Calculated properties

| Compound | Symmetry | Theory | Bulk modulus [GPa] |
|---|---|---|---|
| Ru2AuGa3 | P4/mmm | r²SCAN | 179 |
| CaFeCoB2 | I-4m2 | r²SCAN | 103 |
| Cr4GeTe8 | F-43m | r²SCAN+rVV10 | 41 |
| Ta4FeGa | P4/mcc | r²SCAN | 201 |
| La6Zn5Sn | Cmmm | r²SCAN | 49 |
| Fr2LiIr(CN)6 | Fm-3m | r²SCAN | 28 |
| Mg2Al2Se4S | P-3m1 | r²SCAN+rVV10 | 41 |
| Mg4MnPd5 | P4/mmm | r²SCAN | 110 |
| Hf4Co3Ir | R-3m | r²SCAN | 169 |
| SrSc2S4 | Cmcm | r²SCAN | 75 |
| KHf2(PO4)3 | R-3c | r²SCAN | 129 |
| La6MnSn2S14 | P3 | r²SCAN | 59 |
| orthorhombic Fe3B | Pnma | r²SCAN | 213 |
| Sc4Ru2ZnSn | R-3m | r²SCAN | 118 |
| Ba5Sr7 | C2/m | r²SCAN | 10 |
| CuVO3F | P-1 | r²SCAN | 115 |
| CrFeRh6 | P4/mmm | r²SCAN | 238 |
| Ta2VF12 | P-1 | r²SCAN+U+rVV10 | 23 |
| Y6Mg23Se | Fm-3m | r²SCAN | 45 |
| YFe4B | P6/mmm | r²SCAN | 150 |
| MgAg6Al | P4/mmm | r²SCAN | 99 |
| Ir6Sn5B2 | P-62m | r²SCAN | 193 |
| Sb4O7 | P-1 | r²SCAN | 51 |
| Ir2MnGa | Fm-3m | r²SCAN | 238 |